Computed values

[r2SCAN] Ag3PO4 (Pmn21): single-crystal elastic constant C44 = 7.5 GPa, single-crystal elastic constant C55 = 0.9 GPa, single-crystal elastic constant C66 = 28.0 GPa
[r²SCAN+rVV10] monoclinic SbPF6 (Pm, monoclinic): single-crystal elastic constant C46 = 3.5 GPa
[r²SCAN+rVV10] orthorhombic CrIrTe (Cmcm, orthorhombic): single-crystal elastic constant C44 = 24.5 GPa, single-crystal elastic constant C55 = 87.6 GPa, single-crystal elastic constant C66 = 19.6 GPa
[r²SCAN+rVV10] Ca(H2PO2)2 (C2/c): single-crystal elastic constant C46 = -3.0 GPa
[r2SCAN] tetragonal Ag2Sn2Bi (P4/mbm, tetragonal): single-crystal elastic constant C11 = 68.0 GPa, single-crystal elastic constant C12 = 66.5 GPa, single-crystal elastic constant C13 = 59.8 GPa, single-crystal elastic constant C33 = 63.3 GPa, single-crystal elastic constant C44 = 12.8 GPa, single-crystal elastic constant C66 = 8.1 GPa
[r²SCAN+rVV10] triclinic AgC2N2H4S (P-1, triclinic): single-crystal elastic constant C44 = 6.1 GPa, single-crystal elastic constant C55 = 19.4 GPa, single-crystal elastic constant C66 = 6.8 GPa, single-crystal elastic constant C14 = -0.8 GPa, single-crystal elastic constant C15 = -17.7 GPa, single-crystal elastic constant C16 = -2.4 GPa
[r2SCAN] Sr3Mg2Sn4 (C2/m): single-crystal elastic constant C44 = 23.8 GPa, single-crystal elastic constant C55 = 23.0 GPa, single-crystal elastic constant C66 = 39.1 GPa, single-crystal elastic constant C15 = 5.3 GPa, single-crystal elastic constant C25 = -2.4 GPa, single-crystal elastic constant C35 = -0.2 GPa
[r2SCAN] monoclinic Zr2S3 (C2/m, monoclinic): single-crystal elastic constant C46 = 16.3 GPa
[r2SCAN] monoclinic La3IrC4 (C2/m, monoclinic): single-crystal elastic constant C44 = 57.9 GPa, single-crystal elastic constant C55 = 39.8 GPa, single-crystal elastic constant C66 = 10.1 GPa, single-crystal elastic constant C15 = -38.7 GPa, single-crystal elastic constant C25 = 2.1 GPa, single-crystal elastic constant C35 = 13.1 GPa
[r2SCAN] BaAs2O6 (C2/c): single-crystal elastic constant C46 = -6.2 GPa
[r2SCAN] monoclinic TlAcO3 (P21/m, monoclinic): single-crystal elastic constant C11 = 137 GPa, single-crystal elastic constant C12 = 62.2 GPa, single-crystal elastic constant C13 = 53.6 GPa, single-crystal elastic constant C22 = 136 GPa, single-crystal elastic constant C23 = 75.5 GPa, single-crystal elastic constant C33 = 143 GPa
[r²SCAN+rVV10] orthorhombic Ba2ScAlS5 (Cmc21, orthorhombic): single-crystal elastic constant C44 = 20.4 GPa, single-crystal elastic constant C55 = 41.0 GPa, single-crystal elastic constant C66 = 33.9 GPa
[r2SCAN] orthorhombic AuCrGeSe3 (Cmcm, orthorhombic): single-crystal elastic constant C11 = 93.6 GPa, single-crystal elastic constant C12 = 35.0 GPa, single-crystal elastic constant C13 = 32.0 GPa, single-crystal elastic constant C22 = 61.8 GPa, single-crystal elastic constant C23 = 39.9 GPa, single-crystal elastic constant C33 = 190 GPa
[r2SCAN] monoclinic MgPd6Sb2 (C2/m, monoclinic): single-crystal elastic constant C46 = 6.1 GPa
[r2SCAN] monoclinic Sr2CuAsN (P21/m, monoclinic): single-crystal elastic constant C46 = 0.3 GPa
[r2SCAN] tetragonal La5Mg4Sn (P4/mmm, tetragonal) (remark: elastically unstable): single-crystal elastic constant C11 = 22.9 GPa, single-crystal elastic constant C12 = 43.2 GPa, single-crystal elastic constant C13 = 35.0 GPa, single-crystal elastic constant C33 = 41.8 GPa, single-crystal elastic constant C44 = 29.9 GPa, single-crystal elastic constant C66 = 28.9 GPa